Calculations on LuTi3N4 in P63/mmc with PBEsol yield a mean density of states in a window of roughly ±0.4 eV centred on EF of 0.359 states/eV per atom, a G_VRH of 181.3 GPa, a Young's modulus E in the Hill approximation of 443.2 GPa, a C11 of 496.2 GPa, a C12 of 138.7 GPa and a C13 of 156.3 GPa.
Calculations on Au3 Ga1 in Pnma with PBEsol yield a crystallographic density Dx of 15.66 g/cm³, a mean nearest-neighbor separation of 2.618 Å, an a of 5.368 Å, a cell parameter along the b axis of 7.572 Å, a unit-cell edge length c of 6.893 Å and a shortest interatomic distance involving Au of 2.613 Å.
Calculations on Al7 Co2 Cu2 Ni3 in Amm2 with r2SCAN yield a longest center-to-vertex distance in the Al coordination polyhedron of 2.957 Å.
Calculations on Al2 Co1 Cu2 in I4/mmm with LDA yield a mean density of states in a window of roughly ±0.2 eV centred on EF of 0.411 states/eV per atom, a spin polarisation in the vicinity of the Fermi level of 0.91 % and a maximum local spin moment of 0.247 μB.
Calculations on Cd2 La5 Sn1 in I4/mcm with HSE06 yield a mean density of states in a window of roughly ±0.4 eV centred on EF of 0.954 states/eV per atom.
Calculations on TiCoGe in P63/mmc with PBEsol yield a cell volume per atom of 13.0 Å³/atom.
With AM05, we obtain for Mo1 N4 Na2 Si1 in I-4 (remark: doubtful) a mh* (harmonic average over directions) of 1.593 m_0.
Calculations on rutile SnO2 in P42/mnm (-1.5% biaxial strain parallel to (100)) with AM05 yield a mh* (harmonic average over directions) of 1.603 m_0, an E_strained − E_unstrained of 4.771 meV atom⁻¹ and an average in-plane normal stress (+ tensile, − compressive) of -3.995 GPa.